Calculated properties

GeSi3 (P-4m2), substitutional Rh on the Ge site, ordered phase of the alloy | HSE06 hybrid DFT (remark: this method missed its lab check on levels) | classical electron capture barrier for charge state +1: 0.19 eV